Calculated properties

When the CsClF2 (100) surface [C2/m] (12.5 Å slab) is calculated with r2SCAN, the surface energy γ is 0.1 J m-2.
We ran PBEsol on the Th2NBiO (100) surface [I-4m2] (8.1 Å slab) and found that its surface energy γ is 1.3 J m-2.
We ran PBEsol on the Mg6In2N (111) surface [Fm-3m] (20.4 Å slab) and found that its surface energy γ is 0.7 J m-2.
When the (010) surface of Rh3Zn2Al [Cmmm] (12.6 Å film) is calculated with PET-OMAD-S (machine-learned potential), the surface energy γ is 2.1 J m-2.
We ran HISS+SOC on the AgCuO2 (001) surface [P2_1/c] (4.8 Å slab) (remark: doubtful: it includes the strain energy of another functional's geometry) and found that its surface energy γ is 1.2 J m-2.
When the YbAu2Si2 (100) surface [I4/mmm] (8.5 Å slab) is calculated with SG4 (remark: doubtful: it includes the strain energy of another functional's geometry), the surface energy γ is 1.2 J m-2.
When the Au3CuIn (001) surface [Pmmn] (15.6 Å slab) is calculated with HSE06 (remark: doubtful: it includes the strain energy of another functional's geometry), the surface energy γ is 0.8 J m-2.
We ran PET-OMat-S+D3(BJ) (machine-learned potential) on the (11-20) surface of SrMg2H6 [P-31m] (10.2 Å film) (remark: doubtful: the cells may differ in a second way, such as a distortion that only some of them made, so their differences needn't come from the stated change) and found that its surface energy γ is 0.6 J m-2.
We ran HSE06 on the Nb2Co7 (001) surface [C2/m] (5.8 Å slab) (remark: doubtful: it includes the strain energy of another functional's geometry) and found that its surface energy γ is 2.2 J m-2.
We ran mBEEF on the MgZr2Pt (110) surface [P4mm] (9.4 Å slab) (remark: doubtful: it includes the strain energy of another functional's geometry) and found that its surface energy γ is 1.5 J m-2.
When the BaMg2S3 (010) surface [Immm] (10.3 Å slab) is calculated with WC (remark: doubtful: it includes the strain energy of another functional's geometry), the surface energy γ is 0.5 J m-2.
We ran PBEsol on the MgAgCl3 (10-10) surface [P-31m] (22.7 Å slab) and found that its surface energy γ is 0.3 J m-2.
When the WNiAl (100) surface [Cmmm] (8.1 Å slab) is calculated with r2SCAN, the surface energy γ is 2.4 J m-2.
We ran r2SCAN on the BaAgSn (100) surface [P4/nmm] (4.9 Å slab) and found that its surface energy γ is 0.6 J m-2.
When the TaNb2Si2 (100) surface [P4/mbm] (10.0 Å slab) is calculated with MS-B86bl (remark: doubtful: it includes the strain energy of another functional's geometry), the surface energy γ is 2.5 J m-2.
When the (100) surface of PtAu [P4/nmm] (11.2 Å film) is calculated with PBEsol, the surface energy γ is 1.7 J m-2.
We ran HSE06 on the Hf3Rh2CuGaAl2 (010) surface [Amm2] (6.2 Å slab) (remark: doubtful: it includes the strain energy of another functional's geometry) and found that its surface energy γ is 2.3 J m-2.
When the (100) surface of LaAu2In2 [I4/mmm] (6.5 Å film) is calculated with MACE-MPA-0 (machine-learned potential), the surface energy γ is 0.7 J m-2.
We ran optPBE-vdW on the (0001) surface of TaSn2 [P6222] (7.4 Å film) (remark: doubtful: it includes the strain energy of another functional's geometry) and found that its surface energy γ is 1.3 J m-2.
We ran WC on the Au2Ag3In2 (100) surface [C2/m] (9.6 Å slab) (remark: doubtful: it includes the strain energy of another functional's geometry) and found that its surface energy γ is 0.9 J m-2.
We ran PBEsol on the NaCl-type RuH (110) surface (5.6 Å slab) and found that its surface energy γ is 2.6 J m-2.
When the (101) surface of Lu2MoO6 [I-42m] (11.6 Å film) is calculated with r2SCAN, the surface energy γ is 0.9 J m-2.
When the Al5P3As2 (100) surface [C2] (8.8 Å slab) is calculated with r2SCAN, the surface energy γ is 1.6 J m-2.
When the Ca3Au9Sn2 (010) surface [C2/m] (10.4 Å slab) is calculated with r2SCAN, the surface energy γ is 0.9 J m-2.